CH3CCH2* dissociation into CH3* and CH2C* on the N/Ti-terminated TiN(100) surface
functional: harmonic transition-state theory on r²SCAN+rVV10//rev-vdW-DF2
remark: the same calculation in rev-vdW-DF2 missed its lab check on barriers
lg(k_fwd/s⁻¹) at 200 °C: -3.3
lg(k_fwd/s⁻¹) at 300 °C: -0.6
lg(k_fwd/s⁻¹) at 400 °C: 1.2
300 °C reverse rate constant per site at unit coverages, log10(k/s⁻¹): 5.2

HCl(ads) → Cl(ads) + H(ads) on Ru(0001) with 7.9 Cl atoms per nm² preadsorbed, surface cell area 1.02 nm²
functional: harmonic transition-state theory on r²SCAN+rVV10//rev-vdW-DF2
remark: the same calculation in rev-vdW-DF2 missed its lab check on clean surfaces' barriers
lg(k_fwd/s⁻¹) at 200 °C: 8.3
lg(k_fwd/s⁻¹) at 300 °C: 8.9
lg(k_fwd/s⁻¹) at 400 °C: 9.4
300 °C reverse rate constant per site at unit coverages, log10(k/s⁻¹): 8.5
decadic logarithm of the reactive sticking coefficient at 300 °C in the absence of blocking by the layer: -3.9

decomposition of surface-bound CH3CH(CH3)OH to surface-bound CH3CH(CH2)OH and hydrogen adatom on Co(0001)
functional: harmonic transition-state theory on r²SCAN+rVV10//rev-vdW-DF2
remark: the same calculation in rev-vdW-DF2 missed its lab check on barriers
lg(k_fwd/s⁻¹) at 200 °C: 3.4
lg(k_fwd/s⁻¹) at 300 °C: 4.9
lg(k_fwd/s⁻¹) at 400 °C: 6.0
300 °C reverse rate constant per site at unit coverages, log10(k/s⁻¹): 4.9
common logarithm of the reaction probability per molecule striking the surface from the gas at 300 °C: -4.6

the reaction Al(CH3CH(CH2)CH3)2* + ScBr3* → Al(CH3CH(CH2)CH3)2Br* + ScBr2* on Al/Sc-terminated Al3Sc(111)
functional: harmonic transition-state theory on optB88-vdW//rev-vdW-DF2
remark: the same calculation in rev-vdW-DF2 missed its lab check on barriers; no saddle was found on the path
common logarithm of the rate constant of the forward reaction in s⁻¹ per site, at 200 °C and unit coverages: 3.9
common logarithm of the rate constant of the forward reaction in s⁻¹ per site, at 300 °C and unit coverages: 5.5
common logarithm of the rate constant of the forward reaction in s⁻¹ per site, at 400 °C and unit coverages: 6.6
300 °C reverse rate constant per site at unit coverages, log10(k/s⁻¹): 13.1

reaction Rh(EtCp)(cod)* → Rh(cyclo[C(CHCH3)CHCHCHCH])(cod)* + H* on Rh(111) precovered with 1.3 (EtCp) per nm², 1.57 nm² cell, cod: 1,5-cyclooctadiene
functional: harmonic transition-state theory on RPBE//rev-vdW-DF2
remark: may be too fast, as any rise to the separated fragments isn't counted; the reactant is unbound in this method, so this means little
lg(k_fwd/s⁻¹) at 200 °C: 1.3
lg(k_fwd/s⁻¹) at 300 °C: 3.3
lg(k_fwd/s⁻¹) at 400 °C: 4.8

decomposition of surface-bound SiCl2CH3 to surface-bound SiClCH3 and chlorine adatom on Ir(111)
functional: harmonic transition-state theory on rev-vdW-DF2
remark: this method missed its lab check on barriers
lg(k_fwd/s⁻¹) at 200 °C: 9.4
lg(k_fwd/s⁻¹) at 300 °C: 9.9
lg(k_fwd/s⁻¹) at 400 °C: 10.2
300 °C reverse rate constant per site at unit coverages, log10(k/s⁻¹): 6.1

dissociation of adsorbed BI into adsorbed B and I on Cu(111)
functional: harmonic transition-state theory on r²SCAN+rVV10//rev-vdW-DF2
remark: the same calculation in rev-vdW-DF2 missed its lab check on barriers
lg(k_fwd/s⁻¹) at 200 °C: 6.9
lg(k_fwd/s⁻¹) at 300 °C: 7.8
lg(k_fwd/s⁻¹) at 400 °C: 8.5
300 °C reverse rate constant per site at unit coverages, log10(k/s⁻¹): 8.1

CH3CH(ads) → CH2CH(ads) + H(ads) on Al-terminated γ-TiAl(110)
functional: harmonic transition-state theory on r²SCAN+rVV10//rev-vdW-DF2
remark: the same calculation in rev-vdW-DF2 missed its lab check on barriers; the slab's lower magnetic state isn't used
lg(k_fwd/s⁻¹) at 200 °C: 1.7
lg(k_fwd/s⁻¹) at 300 °C: 3.6
lg(k_fwd/s⁻¹) at 400 °C: 5.0
300 °C reverse rate constant per site at unit coverages, log10(k/s⁻¹): 3.7

surface decomposition of CHCHCHCH* to CHCHCHC* + H* on the Si termination of TiSi2(111) in the C54 phase
functional: harmonic transition-state theory on RPBE//rev-vdW-DF2
lg(k_fwd/s⁻¹) at 200 °C: 2.3
lg(k_fwd/s⁻¹) at 300 °C: 4.2
lg(k_fwd/s⁻¹) at 400 °C: 5.6

the reaction CH3CHCH* → CH2CHCH* + H* on Si-terminated TaSi2(10-12)
functional: harmonic transition-state theory on rev-vdW-DF2
remark: this method missed its lab check on barriers
lg(k_fwd/s⁻¹) at 200 °C: -0.2
lg(k_fwd/s⁻¹) at 300 °C: 2.0
lg(k_fwd/s⁻¹) at 400 °C: 3.5
300 °C reverse rate constant per site at unit coverages, log10(k/s⁻¹): 2.0

the reaction Hf(NH3)Cl2* → HfCl2* + NH3* on Hf/N-terminated HfN(100)
functional: harmonic transition-state theory on optB88-vdW//rev-vdW-DF2
remark: the same calculation in rev-vdW-DF2 missed its lab check on barriers; the program warned about an electronic state
lg(k_fwd/s⁻¹) at 200 °C: 4.4
lg(k_fwd/s⁻¹) at 300 °C: 5.9
lg(k_fwd/s⁻¹) at 400 °C: 6.9
300 °C reverse rate constant per site at unit coverages, log10(k/s⁻¹): 5.7

reaction MoCpN(CO)2* → MoN(CO)2* + (Cp)* on Mo(110)
functional: harmonic transition-state theory on RPBE//rev-vdW-DF2
remark: only an estimate, as no saddle converged
lg(k_fwd/s⁻¹) at 200 °C: -13.2
lg(k_fwd/s⁻¹) at 300 °C: -8.5
lg(k_fwd/s⁻¹) at 400 °C: -5.3
300 °C reverse rate constant per site at unit coverages, log10(k/s⁻¹): -1.8

the reaction CH2CN* → CH2* + CN* on Al/Co-terminated CoAl(110)
functional: harmonic transition-state theory on RPBE//rev-vdW-DF2
lg(k_fwd/s⁻¹) at 200 °C: 2.3
lg(k_fwd/s⁻¹) at 300 °C: 4.2
lg(k_fwd/s⁻¹) at 400 °C: 5.5
300 °C reverse rate constant per site at unit coverages, log10(k/s⁻¹): 3.4

dissociation of adsorbed CH3CCH2 into CH3CCH* and H* on Al-terminated Al3Ti(110)
functional: harmonic transition-state theory on r²SCAN+rVV10//rev-vdW-DF2
remark: the same calculation in rev-vdW-DF2 missed its lab check on barriers
lg(k_fwd/s⁻¹) at 200 °C: 8.6
lg(k_fwd/s⁻¹) at 300 °C: 9.3
lg(k_fwd/s⁻¹) at 400 °C: 9.8
300 °C reverse rate constant per site at unit coverages, log10(k/s⁻¹): 7.1

the reaction CH2N* → HCN* + H* on Mo/Si-terminated tetragonal MoSi2(110)
functional: harmonic transition-state theory on r²SCAN+rVV10//rev-vdW-DF2
remark: the same calculation in rev-vdW-DF2 missed its lab check on barriers
lg(k_fwd/s⁻¹) at 200 °C: 3.2
lg(k_fwd/s⁻¹) at 300 °C: 4.9
lg(k_fwd/s⁻¹) at 400 °C: 6.1
300 °C reverse rate constant per site at unit coverages, log10(k/s⁻¹): 6.2

dissociation of adsorbed CHNH into adsorbed CH and NH on the Si-terminated Mo3Si(110) surface
functional: harmonic transition-state theory on rev-vdW-DF2
remark: this method missed its lab check on barriers
lg(k_fwd/s⁻¹) at 200 °C: 3.9
lg(k_fwd/s⁻¹) at 300 °C: 5.5
lg(k_fwd/s⁻¹) at 400 °C: 6.7
300 °C reverse rate constant per site at unit coverages, log10(k/s⁻¹): 1.7

dissociation of adsorbed CH2NH2 into CH2NH* and H* on Al-terminated RuAl(100)
functional: harmonic transition-state theory on optB88-vdW//rev-vdW-DF2
remark: the same calculation in rev-vdW-DF2 missed its lab check on barriers
lg(k_fwd/s⁻¹) at 200 °C: 3.5
lg(k_fwd/s⁻¹) at 300 °C: 5.1
lg(k_fwd/s⁻¹) at 400 °C: 6.3
300 °C reverse rate constant per site at unit coverages, log10(k/s⁻¹): 5.6

elementary step SiCl3* → SiCl2* + Cl* at the Ni/Si-terminated (111) surface of NiSi
functional: harmonic transition-state theory on optB88-vdW//rev-vdW-DF2
remark: the same calculation in rev-vdW-DF2 missed its lab check on barriers
lg(k_fwd/s⁻¹) at 200 °C: 10.6
lg(k_fwd/s⁻¹) at 300 °C: 10.9
lg(k_fwd/s⁻¹) at 400 °C: 11.2
300 °C reverse rate constant per site at unit coverages, log10(k/s⁻¹): 5.7

reaction SiO* → O* + Si* on Ru/Si-terminated CsCl-type RuSi(110)
functional: harmonic transition-state theory on r²SCAN+rVV10//rev-vdW-DF2
remark: the same calculation in rev-vdW-DF2 missed its lab check on barriers; a pose that displaces a surface atom is lower
lg(k_fwd/s⁻¹) at 200 °C: 2.6
lg(k_fwd/s⁻¹) at 300 °C: 4.2
lg(k_fwd/s⁻¹) at 400 °C: 5.4

the reaction Al(CH3)2ClF* → Al(CH3)ClF* + CH3* on Al-terminated Al3Ta(110)
functional: harmonic transition-state theory on RPBE//rev-vdW-DF2
lg(k_fwd/s⁻¹) at 200 °C: -0.5
lg(k_fwd/s⁻¹) at 300 °C: 1.6
lg(k_fwd/s⁻¹) at 400 °C: 3.0
300 °C reverse rate constant per site at unit coverages, log10(k/s⁻¹): 0.8

the reaction WO((CH3)3CN)* → W((CH3)3CN)* + O* on W(110)
functional: harmonic transition-state theory on RPBE//rev-vdW-DF2
remark: the saddle has no imaginary mode on a rigid slab; the barrier may be too low, as DFT didn't follow the whole path
lg(k_fwd/s⁻¹) at 200 °C: -2.8
lg(k_fwd/s⁻¹) at 300 °C: -0.2
lg(k_fwd/s⁻¹) at 400 °C: 1.7

the reaction MoO2(NH2)Br2* → MoO2(NH2)Br* + Br* on Mo/N-terminated β-Mo2N(001)
functional: harmonic transition-state theory on RPBE//rev-vdW-DF2
lg(k_fwd/s⁻¹) at 200 °C: 11.9
lg(k_fwd/s⁻¹) at 300 °C: 12.0
lg(k_fwd/s⁻¹) at 400 °C: 12.1
300 °C reverse rate constant per site at unit coverages, log10(k/s⁻¹): 3.0

ligand dissociation over Si-terminated CoSi2(111) (*Co(CH3C(O)CHC(CH2)O) → *Co + *CH3C(O)CHC(CH2)O)
functional: harmonic transition-state theory on rev-vdW-DF2
remark: this method missed its lab check on barriers; the saddle has no imaginary mode on a rigid slab; the surface itself rearranges; the barrier may be too low, as DFT didn't follow the whole path
lg(k_fwd/s⁻¹) at 200 °C: 5.7
lg(k_fwd/s⁻¹) at 300 °C: 6.8
lg(k_fwd/s⁻¹) at 400 °C: 7.5
300 °C reverse rate constant per site at unit coverages, log10(k/s⁻¹): 5.2

reaction SiH4* + Cl* → SiH3* + HCl* on Si-terminated ZrSi2(021) (axes c < a < b)
functional: harmonic transition-state theory on RPBE//rev-vdW-DF2
remark: probably too high; only an estimate, as no saddle converged
common logarithm of the rate constant of the forward reaction in s⁻¹ per site, at 200 °C and unit coverages: -2.6
common logarithm of the rate constant of the forward reaction in s⁻¹ per site, at 300 °C and unit coverages: 0.0
common logarithm of the rate constant of the forward reaction in s⁻¹ per site, at 400 °C and unit coverages: 1.9
300 °C reverse rate constant per site at unit coverages, log10(k/s⁻¹): 5.4

the reaction BBB* → B2* + B* on Al/Ir-terminated IrAl(110)
functional: harmonic transition-state theory on RPBE//rev-vdW-DF2
lg(k_fwd/s⁻¹) at 200 °C: 1.4
lg(k_fwd/s⁻¹) at 300 °C: 3.4
lg(k_fwd/s⁻¹) at 400 °C: 4.9
300 °C reverse rate constant per site at unit coverages, log10(k/s⁻¹): 6.5

dissociation of adsorbed SiCl3I into SiCl3* and I* on Si-terminated NbSi2(10-12)
functional: harmonic transition-state theory on r²SCAN+rVV10//rev-vdW-DF2
remark: the same calculation in rev-vdW-DF2 missed its lab check on barriers
lg(k_fwd/s⁻¹) at 200 °C: 9.3
lg(k_fwd/s⁻¹) at 300 °C: 9.9
lg(k_fwd/s⁻¹) at 400 °C: 10.3
300 °C reverse rate constant per site at unit coverages, log10(k/s⁻¹): -2.3
common logarithm of the reaction probability per molecule striking the surface from the gas at 300 °C: -2.2

dissociation of adsorbed W(CH3NCH2) into adsorbed W and adsorbed CH3NCH2 on the Si-terminated (112) surface of tetragonal WSi2
functional: harmonic transition-state theory on r²SCAN+rVV10//rev-vdW-DF2
remark: the same calculation in rev-vdW-DF2 missed its lab check on barriers; an earlier saddle may be higher
lg(k_fwd/s⁻¹) at 200 °C: -4.4
lg(k_fwd/s⁻¹) at 300 °C: -1.3
lg(k_fwd/s⁻¹) at 400 °C: 0.9